When cubic HfO3Sn in Pm-3m, cubic is calculated with PBEsol (remark: doubtful: two programs disagree under PBEsol), the structural energy difference relative to the R3m form is 130.3 meV/atom.
We ran LDA on CuAu-ordered GaAlN2 in P-4m2 and found that its structural energy difference relative to the R3m form is -5.89 meV/atom.
When AlTe in Fm-3m is calculated with LDA (remark: doubtful: it includes the strain energy of another functional's geometry), the structural energy difference relative to the R3m form is 78.80 meV/atom.
When monoclinic indium monoselenide is calculated with LDA (remark: doubtful: it includes the strain energy of another functional's geometry), the structural energy difference relative to the R3m form is 11.14 meV/atom.
We ran r²SCAN on trigonal CdTe2Zn in P3m1, trigonal and found that its structural energy difference relative to the R3m form is 4.32 meV/atom.
We ran PBEsol on ZnHOF in R3m (started as Cm) and found that its structural energy difference relative to the R3m form is 0.00 meV/atom.
We ran HSE06 on MAX-phase CGaTa2 (remark: doubtful: it includes the strain energy of another functional's geometry) and found that its structural energy difference relative to the R3m form is -1.88 meV/atom.
We ran LDA on post-aragonite strontium carbonate in Pmmn, orthorhombic (remark: doubtful: it includes the strain energy of another functional's geometry) and found that its structural energy difference relative to the R3m form is 44.58 meV/atom.
We ran r2SCAN+rVV10 on 2H-tungsten ditelluride and found that its structural energy difference relative to the R3m form is -4.67 meV/atom.
When tetragonal AlGaP2 in P-4m2, tetragonal is calculated with r²SCAN, the structural energy difference relative to the R3m form is 1.05 meV/atom.
When NiAs-type magnesium telluride is calculated with r2SCAN+rVV10, the structural energy difference relative to the R3m form is 28.11 meV/atom.
We ran PET-OMAD-S (machine-learned potential) on rhombohedral aluminum monoselenide (AlSe) in R-3m, rhombohedral (remark: doubtful: it includes the strain energy of another functional's geometry) and found that its structural energy difference relative to the R3m form is 1.88 meV/atom.
When Mo2GaC MAX phase in P63/mmc is calculated with LDA (remark: doubtful: it includes the strain energy of another functional's geometry), the structural energy difference relative to the R3m form is -2.08 meV/atom.
When tetragonal MgS2Zn in P-4m2, tetragonal is calculated with WC (remark: doubtful: it includes the strain energy of another functional's geometry), the structural energy difference relative to the R3m form is -4.04 meV/atom.
When CuAu-ordered AlAs2Ga in P-4m2, tetragonal is calculated with r²SCAN, the structural energy difference relative to the R3m form is 1.40 meV/atom.
We ran HSE06 on Sr2PtZn in P4/mmm (remark: doubtful: it includes the strain energy of another functional's geometry) and found that its structural energy difference relative to the R3m form is 173.3 meV/atom.
We ran PET-MAD-S 1.6 (machine-learned potential) on GeTe in R-3m (remark: doubtful: it includes the strain energy of another functional's geometry) and found that its structural energy difference relative to the R3m form is -10.43 meV/atom.
We ran r²SCAN on wurtzite GeC in P63mc and found that its structural energy difference relative to the R3m form is 4.33 meV/atom.
We ran r2SCAN+D3(BJ) on rhombohedral gallium(II) sulfide (GaS) in R-3m, rhombohedral and found that its structural energy difference relative to the R3m form is 5.25 meV/atom.
We ran rev-vdW-DF2 on r-boron monosulfide and found that its structural energy difference relative to the R3m form is -6.97 meV/atom.
When orthorhombic SeTe2 in Pnnm, orthorhombic is calculated with LDA (remark: doubtful: it includes the strain energy of another functional's geometry), the structural energy difference relative to the R3m form is 82.76 meV/atom.